{"compound": "Co2Ni8Ge", "space_group": "C2/m", "method": "r2SCAN", "saturation magnetisation μ_0M_s [T]": 0.81, "spin polarization P at the Fermi energy [%]": -62}
{"compound": "YNiCuSn2", "space_group": "I-4m2", "method": "r2SCAN", "electric field gradient Vzz at Cu [×10²¹ V/m²]": 0.20, "EFG asymmetry parameter η at the Cu site": 0.00, "magnitude of the Cu quadrupole coupling constant [MHz]": 1.04, "highest Cu NQR frequency [MHz]": 0.519, "electric field gradient Vzz at Sn [×10²¹ V/m²]": 10.7, "EFG asymmetry parameter η at the Sn site": 0.42}
{"compound": "Sr2FeSbO6", "space_group": "P21/c", "method": "r²SCAN+U", "electric field gradient Vzz at Sb [×10²¹ V/m²]": 0.47, "EFG asymmetry parameter η at the Sb site": 0.21, "magnitude of the Sb quadrupole coupling constant [MHz]": 6.19, "highest Sb NQR frequency [MHz]": 1.84}
{"compound": "Sr2MgRuO6 (strontium magnesium ruthenium oxide)", "space_group": "No. 12", "method": "r2SCAN", "Ru 4d orbital occupancy per atom": 5.4, "centroid of the occupied Ru 4d PDOS (EF = 0) [eV]": -5.06, "O 2p orbital occupancy per atom": 5.1, "centroid of the occupied O 2p PDOS (EF = 0) [eV]": -2.76}
{"compound": "Pd2NiGa", "space_group": "Fm-3m", "method": "r2SCAN", "heat of formation [eV/atom]": -0.38}
{"compound": "Pt8Ga2Sb", "space_group": "C2/m", "method": "r2SCAN", "calculated electronic band gap Eg with SOC included [eV]": 0.00}
{"compound": "Rb3Pr3ZrS8 (rubidium praseodymium zirconium sulfide)", "space_group": "No. 166", "method": "r²SCAN+rVV10", "Zr–S nearest-neighbor distance [Å]": 2.62, "Pr–S nearest-neighbor distance [Å]": 2.84, "Rb–S nearest-neighbor distance [Å]": 3.31}
{"compound": "NbTe2 (niobium telluride)", "space_group": "No. 194", "method": "r²SCAN+rVV10", "absorptive part ε2 of the interband dielectric function averaged from 800 to 2500 nm": 7.8}
{"compound": "BaSr4Zn", "space_group": "P4/mmm", "method": "r2SCAN", "resistivity–mean free path product along the worst axis [×10⁻¹⁶ Ω m²]": 78.4, "degree of transport spin polarisation [%]": -4}
{"compound": "intermetallic Sc3Ru2Zn", "space_group": "No. 123", "method": "r2SCAN", "unscreened Drude ħω_p [eV]": 5.72, "minimum principal-axis bare plasma energy ħω_p,min [eV]": 5.66, "solar energy absorption of an opaque layer [%]": 44, "daylight transmission at 10 nm thickness [%]": 30, "absorptive part ε2 of the interband dielectric function averaged from 800 to 2500 nm": 15}
{"compound": "MgMo2O4 (magnesium molybdenum oxide)", "space_group": "No. 8", "method": "r²SCAN+U", "bulk modulus K [GPa]": 138}
{"compound": "intermetallic TiNiPt2", "space_group": "No. 123", "method": "r2SCAN", "Fermi-level density of states [per eV per atom]": 0.15}
{"compound": "LiTl3Th2Te6 (lithium thallium thorium telluride)", "space_group": "No. 12", "method": "r²SCAN+rVV10", "heat of formation [eV/atom]": -1.01}
{"compound": "K2BiInS4 (potassium bismuth indium sulfide)", "space_group": "No. 10", "method": "r²SCAN+rVV10 shifted to the HSE06 gap", "zero-frequency electronic refractive index": 2.52, "clamped-ion dielectric permittivity ε(∞)": 6.33, "refractive index at 589 nm": 2.71, "Δn(λ → ∞)": 0.204, "birefringence at 589 nm": 0.276, "direct absorption edge (α = 1 μm⁻¹) [eV]": 2.88}
{"compound": "BaGa4Sn12", "space_group": "Im-3", "method": "r2SCAN", "Sn 5s orbital occupancy per atom": 1.5, "centroid of the occupied Sn 5s PDOS (EF = 0) [eV]": -6.95, "Sn 5p orbital occupancy per atom": 2.4, "centroid of the occupied Sn 5p PDOS (EF = 0) [eV]": -2.83}
{"compound": "Cs2RbSb2Br9", "space_group": "No. 164", "method": "r²SCAN+rVV10 shifted to the HSE06 gap", "refractive index perpendicular to the c axis at 589 nm": 2.44, "refractive index along the c axis at 589 nm": 2.46}